DFT results

Si: silicon with 1 O and 3 H added, in charge state −1, structure 013d4d / PBEsol / energy from the start: -0.67 eV